DFT results

Task: estimate the HSE06 at r2SCAN's lattice result for F at the O position complexed with a Si monovacancy in α-quartz SiO₂ (charge 0, C1 symmetry, local vibrational mode: the 2nd highest of 2, mainly a stretch of Si-F, in a phonon gap) (remark: its lab check passed, but had no case like this).
Answer: harmonic frequency 978 cm⁻¹

Q: What does rev-vdW-DF2 give for the band of the Se-H stretch of SeH bonded to Si (one mode per cell) at the reacting site after the step H2Se(g) → SeH* + H* (at the two atoms of one dimer (bare Si and bare Si)) on Si (001) (2×1 phase, Cl-capped elsewhere) (2.4 nm² cell) (remark: the product may have lower forms)?
A: The harmonic vibrational frequency is 2268 cm⁻¹.